Computed values

## ferroelectric orthorhombic hafnium oxide, F-C pair (F<sub>O</sub>–C<sub>O</sub>), lowest formation energy configuration for each q
r²SCAN results
remark: unreliable, as a carrier is only weakly bound; not checked against measurements
change in formation energy per unit tensile biaxial strain in the (001) plane for charge state -3 with the Fermi level at the valence band maximum: -120 meV/%
dE_f/dε (uniaxial stress ∥ [100], tensile ε > 0, q = -3, E<sub>F</sub> = E<sub>VBM</sub>): 28 meV/%

## beta-Si3N4 (P63/m), C on N's site next to P on Si's site, in its lowest form at each charge
r²SCAN results
remark: the supercell may bias an open shell's anisotropy; not checked against measurements
change in formation energy per unit tensile biaxial strain in the (001) plane for charge state +1 with the Fermi level at the valence band maximum: -119 meV/%
lowest slope of formation energy vs. tensile strain among defect orientations, uniaxial stress along [100], charge +1, Fermi level at the valence band maximum: -49 meV/%
max ∂E<sub>form</sub>/∂ε for [100] uniaxial stress, tension positive, maximum taken over orientations, charge state q = +1, ε<sub>F</sub> = VBM: -27 meV/%

## sapphire (alumina), H-vacancy pair (H<sub>i</sub>–V<sub>Al</sub>), lowest formation energy configuration for each q
HSE06 results
remark: the supercell may bias an open shell's anisotropy; not checked against measurements
change in formation energy per unit tensile biaxial strain in the (001) plane for charge state -1 with the Fermi level at the valence band maximum: -134 meV/%
lowest slope of formation energy vs. tensile strain among defect orientations, uniaxial stress along [100], charge -1, Fermi level at the valence band maximum: -56 meV/%
max ∂E<sub>form</sub>/∂ε for [100] uniaxial stress, tension positive, maximum taken over orientations, charge state q = -1, ε<sub>F</sub> = VBM: -33 meV/%

## IGZO (P2/m), Li-F pair (Li<sub>Zn</sub>–F<sub>O</sub>), ordered-cation model, ground-state structure for each q
DD-r2SCAN results
remark: the supercell may bias an open shell's anisotropy; not checked against measurements
change in formation energy per unit tensile biaxial strain in the (001) plane for charge state +1 with the Fermi level at the valence band maximum: -15 meV/%
dE_f/dε (uniaxial stress ∥ [100], tensile ε > 0, q = +1, E<sub>F</sub> = E<sub>VBM</sub>): -9 meV/%

## alpha-quartz SiO2 (P3221), vacancy of Si next to interstitial Li, in its lowest form at each charge
HSE06 results
remark: the supercell may bias an open shell's anisotropy; not checked against measurements
change in formation energy per unit tensile biaxial strain in the (001) plane for charge state -2 with the Fermi level at the valence band maximum: -99 meV/%
lowest slope of formation energy vs. tensile strain among defect orientations, uniaxial stress along [100], charge -2, Fermi level at the valence band maximum: -88 meV/%
max ∂E<sub>form</sub>/∂ε for [100] uniaxial stress, tension positive, maximum taken over orientations, charge state q = -2, ε<sub>F</sub> = VBM: -6 meV/%

## bixbyite In2O3 (Ia-3), Mo on In's site, in its lowest form at each charge
DD-r2SCAN results
remark: the supercell may bias an open shell's anisotropy; not checked against measurements
lowest (most negative or least positive) strain derivative of the formation energy among defect orientations, (001) biaxial tension, charge state +2, Fermi level at the valence band maximum: 1 meV/%
largest (most positive) strain derivative of the formation energy among defect orientations, (001) biaxial tension, charge state +2, Fermi level at the valence band maximum: 39 meV/%
lowest slope of formation energy vs. tensile strain among defect orientations, uniaxial stress along [110], charge +2, Fermi level at the valence band maximum: -16 meV/%
max ∂E<sub>form</sub>/∂ε for [110] uniaxial stress, tension positive, maximum taken over orientations, charge state q = +2, ε<sub>F</sub> = VBM: 17 meV/%

## monoclinic gallium oxide, Li-F pair (Li<sub>Ga</sub>–F<sub>O</sub>), lowest formation energy configuration for each q
HSE06 results
remark: the supercell may bias an open shell's anisotropy; not checked against measurements
dE_f/dε for biaxial strain in the (001) plane, tension positive, q = 0: -54 meV/%
strain derivative of the defect formation energy under uniaxial tension along [100], charge state 0: -31 meV/%

## ordered Hf<sub>0.5</sub>Zr<sub>0.5</sub>O<sub>2</sub> (Pc), vacancy-N pair (V<sub>O</sub>–N<sub>O</sub>), ordered phase of the alloy, minimum-energy defect configuration at each q
HSE06 results
remark: the supercell may bias an open shell's anisotropy; not checked against measurements
dE_f/dε for biaxial strain in the (001) plane, tension positive, q = 0: 39 meV/%
strain derivative of the defect formation energy under uniaxial tension along [100], charge state 0: 20 meV/%